Si(100)-(2×1), with one F on each dimer atom, one impact of a neutral 50 eV Ar atom, incident along the normal, on a line that passes 1.28 Å from F 1.5 Å above the top and 1.26 Å from Si at the top, slab at 0 K, at the moment of the greatest force on the projectile / r2SCAN molecular dynamics (remark: one trajectory, not a mean) / force F exerted on the projectile: 33.4 eV/Å / separation between the projectile and its nearest Si neighbour: 1.55 Å / projectile depth coordinate measured from the host's highest atom (positive into the solid): 0.03 Å / projectile's kinetic energy: 17.05 eV